According to rev-vdW-DF2, Nb2SiSe2 (R-3m) has a density of states within about 0.2 eV of the Fermi level of 0.448 states/eV per atom.